Simulation summary

Crystal; Space group; Functional; Surface energy [J/m²]
(201̄) Ga₃O₄ surface; C2/m; DFT (r2SCAN); 0.67